{"formula": "dissociation of gaseous SiCl3(NSi2H6) into SiCl3 and NSi2H6", "xc": "B2GP-PLYP-D3(BJ)//ωB97X-D3(BJ)", "remark": "not checked against measurements", "bond dissociation energy (BDE) at 0 K [eV]": 5.02}
{"formula": "CaMgSi2O6 (amorphous)", "case": "reaction Mg-O + H2O → Mg-OH + H-O of one molecule with one Mg-O bond, at one 2.1 Å bond picked for a low transition state, with the attacked Mg bonded to 4 O, and the leaving O to 1 Si, 1 Mg and 2 Ca at angles of 92°, 97° and 110° to the bond, with the molecule beside it, before it reacts", "xc": "r²SCAN+rVV10", "remark": "a learned potential made the glass; other bonds change too", "QTAIM charge of the attacked Mg center [e]": 1.70, "QTAIM charge of the leaving O atom [e]": -1.56, "Bader charge of the molecule-derived O [e]": -1.41, "net Bader charge on the transferring H [e]": 0.66}
{"formula": "H adatom on Si-terminated tetragonal MoSi2(112) at an initial N coverage of 9.7 nm⁻²", "case": "A = 1.24 nm²", "xc": "optB88-vdW//rev-vdW-DF2", "remark": "the same calculation in rev-vdW-DF2 missed its lab check on clean surfaces; the surface itself rearranges; the layer rearranges into a lower form than its reference; may include a further rebuilding of the surface", "energy of formation from H2(g) [eV]": -0.71, "E_ads − E_ads(clean surface), positive if weaker [eV]": -0.17}
{"formula": "a free-standing (111) film of 2 cation layers cut from polar orthorhombic (Pca21) Hf0.5Zr0.5O2", "case": "polar axis c, Hf and Zr in alternate planes, with 1 × (F⁻ added on the positive face and O replaced by F on the negative face) per 45 Å² cell", "xc": "r²SCAN+rVV10", "remark": "not checked against measurements", "effective coordination number in cation layer 1, counted from the positively polarized surface": 5.7, "effective coordination number in cation layer 2, counted from the positively polarized surface": 5.8}
{"formula": "amorphous MgAl2O4", "case": "reaction Al-O + H2O → Al-OH + H-O of one molecule with one Al-O bond, at one 1.91 Å bond picked as typical, with the attacked Al bonded to 6 O, and the leaving O to 3 Al and 1 Mg at angles of 91°, 95° and 166° to the bond", "xc": "r²SCAN+rVV10", "remark": "this method missed its lab check on reaction energies; a learned potential made the glass; other bonds change too; the search is unsure in glasses with a metal", "ΔE_rxn (vs. free molecule + empty glass, negative = favourable) [eV]": -0.18}
{"formula": "gaseous i-Si4H10", "case": "name: isotetrasilane", "xc": "binary-encounter-Bethe (BEB) theory on Hartree-Fock orbitals with an ωB97M-V threshold", "remark": "not checked against measurements", "total electron-impact ionization cross section at the peak [Å²]": 17.1, "peak position of the electron-impact ionization cross section [eV]": 58}
{"formula": "*NCH2CHN → *CH2CHN + *N on the Al/Ni-terminated NiAl(110) facet", "xc": "r²SCAN+rVV10//rev-vdW-DF2", "remark": "not checked against measurements", "energy change of the surface reaction, each species adsorbed on its own [eV]": 0.11}
{"formula": "gas-phase dissociative electron attachment e⁻ + thd → (CH3)3CCCHC(O)C(CH3)3⁻ + O", "case": "parent molecule: the neutral radical of the 2,2,6,6-tetramethyl-3,5-heptanedionato ligand", "xc": "PBE0-D3(BJ)//ωB97X-D3(BJ)", "remark": "not checked against measurements", "thermochemical reaction threshold ΔE(0 K) [eV]": 3.98}
{"formula": "acid dissociation [Co(NH3)(H2O)5]²⁺ ⇌ [Co(NH3)(OH)(H2O)4]⁺ + H⁺ in water", "xc": "ωB97M-V/SMD//B3LYP-D4 with no outer waters and a literature proton hydration energy", "remark": "this method missed its lab check; the method's mean absolute error on like measurements is 4.1 log units; a structure keeps a stray imaginary mode", "pK_a at 25 °C": 8.5, "standard free energy of reaction (ΔG°_r, 25 °C) [kJ mol⁻¹]": 48.6}
{"formula": "a-In-Ga-O (cation ratio In:Ga = 1:1)", "case": "In atom (neighbours O at 2.09, 2.21, 2.25, 2.33 and 2.35 Å; nearest metal Ga at 3.15 Å; 2.07 Å from the defect) with the most spin in its sphere at an O vacancy (charge +1; the missing O was bonded to 3 In; nearest metals In at 2.0 Å, In at 2.1 Å, In at 2.5 Å, Ga at 3.4 Å and In at 3.4 Å)", "xc": "LAK on r²SCAN geometries", "remark": "a learned potential made the glass; this form is never the stable one in HSE06", "l = 0 component of the spin population in the atom's PAW augmentation sphere [electrons]": 0.137, "p-electron spin moment of the atom within its PAW sphere [electrons]": 0.089, "on-site d spin population (PAW sphere) [electrons]": 0.001}
{"formula": "tetragonal GeO2", "case": "F on the O site, charge +1, atom: Ge with 5 O at 1.81 to 1.88 Å and 1 F at 2.02 Å, 2.0 Å from the defect", "xc": "HSE06 ΔSCF on r²SCAN geometries", "remark": "such values missed their lab check", "change in germanium 2p binding energy from its perfect-crystal value [eV]": 0.74}
{"formula": "bare RuAl(110)", "case": "Si atom (in C2H7NSi; bonded to H and N, and to 2 Ru and Al of the surface) of reacted SiH3(NMe2) (split into C2H7NSi (on Al and Ru) and 2 × H (on Ru)), coverage 1.00 per nm²", "xc": "r²SCAN ΔSCF on r²SCAN+rVV10 geometries", "remark": "its lab check passed, but had no case like this; other products may be lower", "E_B(Si 2p3/2) (E_F = 0, calibrated to one experimental line) [eV]": 99.24}
{"formula": "initially bare Mo(110), after adsorbing 14.3 Br per nm²", "case": "reaction HBr(g) → Br(surface) + 1/2 H2(g), 0.84 nm² cell", "xc": "rev-vdW-DF2//r²SCAN+rVV10", "remark": "r2SCAN+rVV10 missed its lab check; a rebuilt layer, which a real surface needn't reach", "mean ΔE_rxn from zero up to this coverage [eV]": -1.19}
{"formula": "wurtzite AlN with Ca on 8.33% of the cation sites and Ti on 8.33% of the cation sites", "case": "(0001) film at +1% biaxial strain, one quasi-random Al40Ca4Ti4N48 cell", "xc": "PBEsol", "remark": "the same calculation in r2SCAN+rVV10 missed its lab check", "kt² [%]": 13.3}
{"formula": "single Rh adatom at a type-A step edge (square microfacet) of Ru(0001)", "xc": "RPBE", "relative energy of the lower-edge step site (terrace = 0) [eV]": -0.936}
{"formula": "the gas-phase dissociative ionization e⁻ + SnCl(OH)3 → Sn(OH)3 + Cl⁺ + 2 e⁻", "xc": "B2GP-PLYP-D3(BJ)//ωB97X-D3(BJ)", "remark": "not checked against measurements", "thermochemical reaction threshold ΔE(0 K) [eV]": 16.57}
{"formula": "isomerization of the cyclic adsorbate cyclo[CCCHCHCHCH]* to ring-opened CCHCHCHCHC* on Ir(111)", "xc": "optB88-vdW//rev-vdW-DF2", "remark": "not checked against measurements", "energy change of the surface reaction, each species adsorbed on its own [eV]": -0.36}
{"formula": "Ga-substituted wurtzite Al0.75Sc0.25N (16.7% cation-site substitution)", "case": "unstressed single-domain crystal, disorder represented by a single Al28Sc12Ga8N48 quasirandom cell", "xc": "LDA", "remark": "the same calculation in r2SCAN+rVV10 missed its lab check", "piezo coefficient d33 [pm/V]": 15.1, "piezo coefficient d31 [pm/V]": -5.8, "piezo coefficient d15 [pm/V]": -3.2, "film piezoelectric modulus d33,f under substrate clamping, along c [pm/V]": 8.89}
{"formula": "non-crystalline In–Ga–Zn oxide with [In]:[Ga]:[Zn] = 2:1:1", "case": "Ga atom (with a share of the trapped electrons; neighbours O at 1.88, 1.92 and 1.99 Å; nearest metal Zn at 2.55 Å; 1.58 Å from the defect) at an O vacancy holding one H (charge -1; as H on metal; the missing O was bonded to 1 Ga and 2 Zn; nearest metals Zn at 1.6 Å, Ga at 1.6 Å, Zn at 2.2 Å, Zn at 2.6 Å and In at 3.3 Å)", "xc": "LAK ΔSCF on r²SCAN geometries", "remark": "not checked against measurements; a learned potential made the glass; the structure isn't a minimum in HSE06; it may ionize in a larger cell; metals trap two of the electrons, and in HSE06 such forms are almost never as stable as charge +1; without the cell's charged background, about 0.2 eV higher per unit of positive charge", "core-electron binding energy shift ΔCEBE of Ga 2p from the Ga mean in the defect-free film [eV]": -0.76}
{"formula": "low-density amorphous InGaZnO4 (5.24 g/cm³)", "case": "O atom (bonded to 1 In and 2 Ga; 3.80 Å from the defect) at an O vacancy holding one H (charge -1; as H on metal; the missing O was bonded to 2 Ga and 2 Zn; nearest metals Ga at 1.8 Å, Zn at 2.5 Å, Ga at 2.9 Å, In at 3.3 Å and Zn at 3.5 Å)", "xc": "r2SCAN", "remark": "not checked against measurements; a learned potential made the glass; it may ionize in a larger cell; metals trap two of the electrons, and in HSE06 such forms are almost never as stable as charge +1; includes a lasting rearrangement of the glass; without the cell's charged background, about 0.2 eV higher per unit of positive charge; with the core hole its sign may differ", "initial-state oxygen 1s core-electron binding energy minus its mean value in the film without defects [eV]": -0.02, "initial-state oxygen 1s core-electron binding energy minus that of the same atom without the defect [eV]": -0.20}
{"formula": "*AlH(CH3)Cl → *AlH(CH3) + *Cl on the Al/Rh-terminated RhAl(110) facet", "xc": "harmonic transition-state theory on r²SCAN+rVV10//rev-vdW-DF2", "remark": "the same calculation in rev-vdW-DF2 missed its lab check on barriers; a bond is so stretched that an adsorbate may be little more than its pieces", "log₁₀(k_−1/s⁻¹), reverse step, per site with θ = 1 for each reacting adsorbate, T = 300 °C": 11.6}
{"formula": "gaseous CH2FCF2", "case": "name: 1,1,2-trifluoroethyl radical", "xc": "ωB97M-V//ωB97X-D3(BJ)", "adiabatic ionization energy (AIE) [eV]": 8.20}
{"formula": "amorphous In-Ga-Zn oxide (In:Ga:Zn = 1:1:2)", "case": "O atom (bonded to 1 In, 1 Ga and 1 Zn; 3.18 Å from the defect) at an O vacancy (charge 0; the missing O was bonded to 1 In, 1 Ga and 2 Zn; nearest metals Zn at 1.8 Å, Ga at 2.1 Å, In at 2.5 Å, Zn at 2.6 Å and Zn at 2.9 Å)", "xc": "r2SCAN", "remark": "not checked against measurements; a learned potential made the glass; with the core hole its sign may differ", "initial-state oxygen 1s core-electron binding energy minus its mean value in the film without defects [eV]": 0.02, "initial-state oxygen 1s core-electron binding energy minus that of the same atom without the defect [eV]": 0.22}
{"formula": "pyrrole adsorbed on bare RuO2(110)", "case": "associative (non-dissociative) adsorption at 0.85 nm⁻²", "xc": "rev-vdW-DF2", "shortest interfacial C-O bond, adsorbate C to substrate O [Å]": 1.39}
{"formula": "low quartz (SiO2)", "case": "F on the O site", "xc": "G0W0 from r²SCAN + r²SCAN relaxation energies", "remark": "the host's gap may be too narrow; the carriers probably lie mostly on the host's atoms; not converged with the cell's size; not checked against measurements", "(−/+) thermodynamic transition level above the valence band edge [eV]": 6.47}
{"formula": "the gas-phase dissociative ionization e⁻ + Si(tBu)F2 → Si(tBu)F⁺ + F + 2 e⁻", "xc": "ωB97M-V//ωB97X-D3(BJ)", "remark": "not checked against measurements", "thermochemical reaction threshold ΔE(0 K) [eV]": 13.10}
{"formula": "host-network oxygen near the interface of a-InGaZnO4 covered by a-HfO2", "case": "0.8 Å into the amorphous HfO2 from interface 1, total charge +1, reaction: O-H → H on another O, sought towards the channel's middle", "xc": "HISS + transition-state theory with a kT/h prefactor", "remark": "one path at one site in one model; may include a change elsewhere in the stack; the products have a lower arrangement; not checked against measurements", "log10 of the ZPE-corrected reverse rate constant in s⁻¹ at 125 °C": 7.9, "log10 of the ZPE-corrected reverse rate constant in s⁻¹ at 400 °C": 10.2}
{"formula": "6-cation-layer free-standing (10-10) slab of hexagonal wurtzite AlN (P63mc)", "case": "3 adsorbed HF per face in a 2×1 cell (31 Å²)", "xc": "LDA on r²SCAN+rVV10 geometries", "remark": "not checked against measurements; some molecules are loosely bound and turn easily; sensitive to the arrangement of H", "unsigned vacuum potential jump ΔV_vac between opposite faces [eV]": 0.00}
{"formula": "bare Ge(100), with buckled dimers (p(2×2))", "case": "C atom (bonded to 3 H and O) of intact adsorbed MeOH, coverage 0.78 per nm²", "xc": "HSE06 ΔSCF on r²SCAN+rVV10 geometries", "remark": "less sure, as electrons probably drifted into a level that the hole pulls down", "C 1s core-level binding energy (CLBE, from the surface's pre-adsorption vacuum level, aligned to one measured peak) [eV]": 291.76}
{"formula": "hexagonal La2O3", "sg": "P-3m1", "case": "vacancy of O next to a vacancy of O, charge -2, spin 1, on the O site with 6 La at a mean 2.73 Å and the O site with 4 La at a mean 2.39 Å, about Cs symmetry, nucleus: La with 7 O at 2.35 to 2.80 Å, 5.36 Å from the atom with the most spin, mean of 2 alike", "xc": "PBEsol on HSE06 geometries", "remark": "hardly checked against measurements for such a metal; the orbital term is left out, and may be large; the isotropic part lacks core polarization", "A_iso(¹³⁹La) [MHz]": -5.34, "b(¹³⁹La) (A∥ = a_iso + 2b) [MHz]": 0.98}
{"formula": "Sc-doped m-Hf0.5Zr0.5O2 (P21/c), 6.25 cat% Sc, with 1.56% compensating O vacancies", "case": "epitaxially strained to the (111) plane of the polar phase at 0% biaxial strain, in its own lowest-energy orientation, single Hf15Zr15Sc2O63 SQS", "xc": "LDA", "remark": "not checked against measurements; the monoclinic phase is strongly distorted", "orientationally averaged static dielectric constant, clamped cell": 23.9, "ε_r,⊥ (static, clamped), long axis ~55° and twofold axis ~55° to the film's normal, normal within its acute angle": 22.2, "direction-averaged optical permittivity": 5.10, "lowest principal low-frequency permittivity at constant strain, electronic plus ionic": 17.0, "intermediate principal component of the static permittivity tensor (clamped)": 22.9, "largest principal static dielectric constant at fixed strain": 31.8}
{"formula": "Al(C2H5) adsorbed on Al/Sc-terminated Al3Sc(111) precovered with 13.8 Al per nm²", "case": "1.16 nm² cell", "xc": "RPBE//rev-vdW-DF2", "remark": "the same calculation in rev-vdW-DF2 missed its lab check on clean surfaces", "formation energy w.r.t. Al(s) + CH4(g) + H2(g) [eV]": 1.52, "E_ads − E_ads(clean surface), positive if weaker [eV]": 0.30}